{"formula": "LiAgGa2S4", "sg": "No. 121", "case": "(001)-plane biaxial strain: -1.2%", "xc": "DFT (PBEsol)", "lattice strain Δd/d0 of the (001) planes [%]": 1.323}
{"formula": "B2 LuIr", "case": "(001)-plane biaxial strain: -0.5%", "xc": "DFT (PBEsol)", "remark": "doubtful", "density of electronic states g(E) within roughly 0.2 eV on either side of the Fermi level [states/eV per atom]": 0.216, "⟨vF⟩ [10⁵ m/s]": 2.505}